When matlockite-type BaFCl (P4/nmm) (at 0.5 GPa) is calculated with PBEsol+D3, the electron effective mass is 0.57 m₀.